First-principles data

Na2BaNpCl8 (space group P2/m); r²SCAN+rVV10; net moment: 0.2 μB per atom
Ag2MgF8 (space group P21/c); r2SCAN meta-GGA; net moment: 0.0 μB per atom
tetragonal Al₄Ir₅Co (space group P4/mmm); r2SCAN meta-GGA; net moment: 0.0 μB per atom
orthorhombic InZn₂La₂ (space group Cmmm); r2SCAN meta-GGA; net moment: 0.1 μB per atom
triclinic AuSrF₆ (space group P1̄); r2SCAN meta-GGA; net moment: 0.0 μB per atom
monoclinic NpTl₂Rb₃Se₆ (space group C2/m); r²SCAN+rVV10; net moment: 0.3 μB per atom
Hg2TcI8 (space group C2/m); r²SCAN+rVV10; net moment: 0.0 μB per atom
monoclinic Cu₂Pt₂Ni₅ (space group C2/m); r2SCAN meta-GGA; net moment: 0.5 μB per atom
trigonal Pd₃FeTl₂S₆ (space group P3̄m1); r2SCAN meta-GGA; net moment: 0.0 μB per atom
4Ha-NbSe₂; r²SCAN+rVV10; net moment: 0.3 μB per atom
hexagonal CuCo₃LaC (space group P6/mmm); r2SCAN meta-GGA; net moment: 0.0 μB per atom
tetragonal Ti₂SrBaOSe₂F₂ (space group I4mm); r2SCAN meta-GGA; net moment: 0.0 μB per atom
Y2VCo16 (space group R3m); r2SCAN meta-GGA; net moment: 1.3 μB per atom
monoclinic RhLiNaO₃ (space group C2/m); r2SCAN meta-GGA; net moment: 0.2 μB per atom
tetragonal GaRuFeHf (space group I4̄m2); r2SCAN meta-GGA; net moment: 0.0 μB per atom
cubic Fe₂Cu₁₃Ge₂S₁₆ (space group P4̄3m); r2SCAN meta-GGA; net moment: 0.2 μB per atom
orthorhombic UFeSe₃ (space group Cmcm); r2SCAN meta-GGA; net moment: 0.0 μB per atom
monoclinic AuMn₂N (space group P2₁/m); r2SCAN meta-GGA; net moment: 0.0 μB per atom
cubic RuInBa₂O₆ (space group Fm3̄m); r2SCAN meta-GGA; net moment: 0.0 μB per atom
triclinic VPtS₄ (space group P1); r²SCAN+rVV10; net moment: 0.0 μB per atom
orthorhombic InY₅ (space group Amm2); r2SCAN meta-GGA; net moment: 0.0 μB per atom
LiSr2Co2N3 (space group C2/c); r2SCAN meta-GGA; net moment: 0.0 μB per atom
orthorhombic GaV₂Ti (space group Ama2); r2SCAN meta-GGA; net moment: 0.0 μB per atom
KSrCuF6 (space group P312); r2SCAN meta-GGA; net moment: 0.0 μB per atom
cubic Al₂Fe₃La₅ (space group I2₁3); r2SCAN meta-GGA; net moment: 0.0 μB per atom
monoclinic CuAg₂Te₂S₆ (space group C2/m); r2SCAN meta-GGA; net moment: 0.0 μB per atom
tetragonal FeMo₄Nb₅ (space group P4/mmm); r2SCAN meta-GGA; net moment: 0.1 μB per atom
rhombohedral Ti₃CrS₆ (space group R3̄); r2SCAN meta-GGA; net moment: 0.0 μB per atom [expt.: Ti3CrS6 (phase not stated): saturation moment per atom = 0.073 μB (saturation moment, per intercalated metal atom)]
orthorhombic Sc₅Sb₂Te₂ (space group Cmce); r2SCAN meta-GGA; net moment: 0.1 μB per atom
orthorhombic K₂Co₃(SO₄)₃(OH)₂·2H₂O (space group Cmc2₁); r²SCAN+U; net moment: 0.1 μB per atom
orthorhombic Bi₂FeZr₅ (space group Pbam); r2SCAN meta-GGA; net moment: 0.0 μB per atom
cubic MnPb₂TeO₆ (space group Fm3̄m); r²SCAN+U; net moment: 0.0 μB per atom